LAK on r²SCAN geometries predicts that an In atom (bonded to 5 O; 2.84 Å from the defect) at interstitial H (charge +1; as a hydroxyl; nearest metals Ga at 2.4 Å, Ga at 2.6 Å, In at 2.7 Å, In at 2.8 Å and Ga at 2.9 Å) in amorphous InGaZnO4 (cooled at 270 K/ps) (remark: such values missed their lab check, which had only other elements; a learned potential made the glass) has a ¹¹⁵In NQCC (C_Q) of 262 MHz.